First-principles data

Crystal, Symmetry, Case, Functional, Remark, Overall reaction energy per atom removed [eV]
CrF3 bulk phase, R-3c, "etch reaction CrF3(s) + H(Me2amd)(g) → CrF2(Me2amd)(g) + HF(g) (Me2amd = N,N'-dimethylacetamidinate)", ωB97M-V//r²SCAN+rVV10, only r2SCAN+rVV10 has a lab check's verdict, 3.41